First-principles data

compound & space group & functional & result \\
\hline
Sc$_{4}$PbC$_{2}$Bi & P$\bar{6}$m2 & r2SCAN & nearest-neighbour Sc–C distance 2.29 Å; nearest-neighbour Sc–Bi distance 3.19 Å; nearest-neighbour Sc–Pb distance 3.21 Å \\
iron titanium vanadium oxide (FeTiV$_{4}$O$_{12}$) & C2 & r²SCAN+U & nearest-neighbour V–O distance 1.68 Å; nearest-neighbour Ti–O distance 1.90 Å; nearest-neighbour Fe–O distance 2.09 Å \\
intermetallic Mn$_{2}$Co$_{5}$Ga$_{3}$ & R$\bar{3}$m & r2SCAN & nearest-neighbour Co–Ga distance 2.40 Å; nearest-neighbour Mn–Co distance 2.42 Å \\
intermetallic La$_{2}$Co$_{2}$Ag & Cmmm & r2SCAN & nearest-neighbour spacing d(Co–Co) 2.25 Å; nearest-neighbour Co–Ag distance 3.01 Å; nearest-neighbour La–Co distance 3.01 Å \\
Fe$_{4}$Sr$_{2}$CP$_{3}$ & Amm2 & r2SCAN & nearest-neighbour Fe–C distance 1.95 Å; nearest-neighbour Fe–P distance 2.25 Å; nearest-neighbour Sr–P distance 3.11 Å \\
potassium scandium tin chloride (KScSn$_{2}$Cl$_{8}$) & P$\bar{1}$ & r²SCAN+rVV10 & nearest-neighbour Sc–Cl distance 2.45 Å; nearest-neighbour Sn–Cl distance 2.56 Å; nearest-neighbour K–Cl distance 3.06 Å \\
intermetallic Ni$_{5}$Pt$_{7}$ & Cmmm & r2SCAN & nearest-neighbour Ni–Pt distance 2.51 Å; nearest-neighbour spacing d(Ni–Ni) 2.64 Å \\
RbH$_{2}$AsO$_{4}$ & Fdd2 & r2SCAN & nearest-neighbour H–O distance 1.03 Å; nearest-neighbour As–O distance 1.66 Å; nearest-neighbour Rb–O distance 2.91 Å \\